Simulation summary

Compound, Symmetry, System, Method, Remark, E_ads of COOH (HSE06) [eV], ΔEad(COOH) − ΔEad(HCOO) from hybrid DFT (HSE06) [eV]
La2Cu4Ge3As, P4mm, (103) facet, the study of adsorption in HSE06 (starting from r²SCAN's structures), on one of two sides that nearly tie, -1.16, 1.268